| Crystal | Space group | Case | Method | Remark | Result |
|---|---|---|---|---|---|
| ordered SrNiSi0.5Ge0.5 | Pmm2 | neutral silicon vacancy, 24-atom cell, chemical potentials of the pure elements | PBE | doubtful: it includes the strain energy of another functional's geometry | ΔE_f 1.97 eV |
| TaHfS3Se | P3m1 | neutral sulfur vacancy (site 1 of 3), 24-atom cell, chemical potentials of the pure elements | rev-vdW-DF2 | doubtful: it includes the strain energy of another functional's geometry | ΔE_f 3.91 eV |
| Ru2NbTi | P4/mmm | - | PBEsol | - | lattice parameter along the a axis 3.057 Å; lattice constant c 6.311 Å; crystal density 9.657 g/cm3; ⟨d_NN⟩ 2.651 Å; minimum distance between any two atoms 2.625 Å |
| alpha-Ta | - | - | PBE | - | density of electronic states g(E) within roughly 0.4 eV on either side of the Fermi level 1.247 states/eV per atom |
| HfO2 | Pca21 | (100) surface, 5.2 Å film | PBE | - | ionisation energy 7.59 eV |
| ordered ZrSTe0.25Se0.75 | - | isolated sheet | revTPSS | - | E_vac − E_CBM 5.26 eV |
| Ti2BiLiO6 | Pm | neutral oxygen vacancy (next to 2 Ti), 30-atom cell, chemical potentials of the pure elements | PBE | - | ΔE_f 4.43 eV |
| ordered InAs0.25P0.25Sb0.5 | Pm | - | PET-OMAD-S (machine-learned potential) | - | alloy formation enthalpy from the P3m1 parent compounds In2AsSb and In2PSb -0.397 meV atom⁻¹ |
| InTa4Te4Se4(001) surface | F-43m | 5.6 Å slab | PBE | - | specific surface energy 0.28 J/m^2 |
| In2SeS | P3m1 | - | PBE+D3(BJ) | - | cell volume per atom 27.4 Å³/atom |
| ZrTaN | - | thin (100)-oriented layer, t ≈ 8 Å, outermost Zr atoms replaced with Hf | PBEsol | - | vacuum work function 4.00 eV |
| HgTe | P3221 | In substituting for Hg, 1 in 12 | PBE | - | lattice parameter along the a axis 4.685 Å; lattice constant c 10.61 Å; average distance from the impurity site to the 2 nearest atoms 2.883 Å; lattice volume change on a per-atom basis -2.264 % |
| SnSi2C3 | P3m1 | neutral Si vacancy (site 2 of 2), 24-atom cell, from the pure elements | PBE | - | ΔE_f 6.25 eV |
| ordered PbS0.5Se0.5(11-20) surface | R-3m | 8.6 Å slab | HSE06 | - | ionisation energy 5.11 eV |
| Pt5Co3GeSi7 | Pm | aluminum dopant on a silicon site (site 5 of 7), with 7.14% aluminum | r2SCAN | - | density of electronic states g(E) within roughly 0.4 eV on either side of the Fermi level 0.217 states/eV per atom |
| ordered InP0.75As0.25 | P1 | - | HSE06 | - | calculated largest energy gap near the Fermi level 1.201 eV; calculated E_LUMO − E_HOMO 1.201 eV |